Computed values

Within HSE06, B on Ga's site next to Be on Ga's site in wurtzite GaN (P63mc) (net spin 1 μB at charge 0 and 0 μB at charge -1) (remark: the pair isn't bound at some charges; from an extrapolated curve; such values missed their lab check) is found to have a relaxation energy in charge state 0, from the equilibrium geometry of charge state -1 of 1.23 eV and a S_HR in charge state 0, from the geometry of charge state -1 of 29.